DFT results

## In2NAs in P3m1, trigonal, (11-20) face, 5.8-Å-thick slab
GGA-PBEsol results
ionization potential (IP): 4.98 eV

## PtS2, ultrathin sheet
GGA-PBE results
ionization potential (IP): 6.36 eV